DFT results

At the DFT-r2SCAN level, a neutral missing tellurium atom (V_Te) in marcasite-type RuTe2 (space group Pnnm) (Te-rich) shows an unrelaxed formation energy E_f of 3.95 eV and a change in net magnetic moment of 0.0 Bohr magnetons.